Computed values

We ran HSE06 on Hf on Ge's site in alpha-quartz GeO2 (P3121) (charge +1, spin 1/2, about C1 symmetry, nucleus: Ge with 4 O at 1.71 to 1.85 Å, 1.85 Å from the atom with the most spin) and found that its ⁷³Ge quadrupolar coupling constant is -63.9 MHz, its EFG asymmetry (V$_{xx}$ − V$_{yy}$)/V$_{zz}$ is 0.09, its spin-up minus spin-down electron count in the atom's Voronoi cell is -0.010 electrons, its PAW-sphere s spin population of the atom is -0.004 electrons, its net p-electron spin within the atom's projector augmented-wave sphere is -0.012 electrons and its N$_d$↑ − N$_d$↓ in the atom's PAW sphere is 0.001 electrons.